Simulation summary

Task: estimate the GFN1-xTB (tight binding) result for PbGe7 (Pmm2) (remark: without LO-TO splitting).
Answer: ω_max(Γ) 224 cm^-1

Task: estimate the DFT-PBEsol result for FePt (iron platinum) (Pm-3m) (remark: not the ground state; without LO-TO splitting).
Answer: ω_max(Γ) 175 cm^-1

Q: What does PET-OMat-S (machine-learned potential) give for MoFeGa2Ge2 (P-4m2) (+0.8% axial strain in the [100] direction)?
A: The V/N is 16.1 Å^3/atom.

Q: What does GW (G₀W₀@PBE) give for ordered Sc0.5In0.5N (P4/mmm) (-3% axial strain in the [110] direction)?
A: The calculated minimum direct energy gap is 1.573 eV.

Q: What does DFT (LDA) give for CdZn3SSe3 (R3m) (+1% uniaxial strain along [1-100])?
A: The m_h* (harmonic average over directions) is 0.243 m0, the E_strain is 0.473 meV per atom and the uniaxial normal stress (compression negative) is 0.760 GPa.

Task: estimate the DFT-PBEsol result for CsAgO (I4/mmm) (I-4m2 before relaxation).
Answer: calculated minimum direct energy gap 1.416 eV

Task: estimate the revTPSS result for m-hafnia (biaxially strained by -1.5% in the (100) plane).
Answer: calculated band gap 3.98 eV
When unstrained HfO2 (monoclinic, P21/c) is measured, the band gap is 5.7 eV.

Q: What does GFN1-xTB (tight binding) give for ordered Si0.5Ge0.5 (Pmma) (biaxially strained by +0.5% in the (001) plane)?
A: The lowest Γ-point phonon frequency excluding acoustic modes (imaginary reported as negative) is 84.13 cm^-1.

Q: What does MACE-MPA-0 (machine-learned potential) give for SbNiO3 (R3c) (remark: not the ground state)?
A: The V/N is 12.1 Å^3/atom.

Q: What does PET-OMat-S (machine-learned potential) give for PtNiSi (F-43m) (pressure: 20 GPa) (remark: without LO-TO splitting)?
A: The ω_max(Γ) is 319 cm^-1.

Task: estimate the DFT-PBEsol result for wurtzite ZnTe (P63mc) (-1% uniaxial strain along [0001]).
Answer: lattice parameter a 4.288 angstrom, c 6.973 angstrom, ρ_calc 5.771 g/cm3, mean nearest-neighbour distance 2.620 angstrom, minimum first-shell distance around Zn 2.620 angstrom and distance from zinc to the furthest atom in its first coordination sphere 2.623 angstrom
In experiments on unstrained ZnTe (F-43m), the density is 5.7 g/cm³ (300 K). In experiments on unstrained ZnTe (hexagonal high-temperature form, P63mc), a = 4.31, c = 7.09 Å (high-temperature form, above 430 C).

Q: What does r2SCAN+D3(BJ) give for CsPbF3 (cesium lead fluoride) (I4/mcm) (remark: doubtful: it includes the strain energy of another functional's geometry)?
A: The energy per atom referenced to the Pm-3m structure is -4.61 meV per atom.